{"formula": "Al2AuNb", "sg": "#123", "case": "neutral Al vacancy defect (Vac_Al), periodic cell with 32 atoms", "xc": "r²SCAN", "density of states within about 0.4 eV of the Fermi level [states/eV per atom]": 0.388}
{"formula": "V5Se2S2", "sg": "C2/m", "xc": "HSE06", "remark": "doubtful: it includes the strain energy of another functional's geometry", "formation energy [eV per atom]": -0.93}
{"formula": "MgBiO3", "sg": "R-3", "case": "(11-20) surface, 5.6 Å film", "xc": "MACE-MPA-0 (machine-learned potential)", "surface energy [J/m²]": 0.47}
{"formula": "BaCuCoF6", "sg": "C2", "xc": "PBEsol", "lowest optical phonon at the zone centre (negative if imaginary) [cm⁻¹]": 61.45}